DFT results

With optPBE-vdW, we obtain for the monoclinic NiPd2VGe2(100) surface in P21/m (slab thickness = 18.6 Å) a WF of 4.76 eV.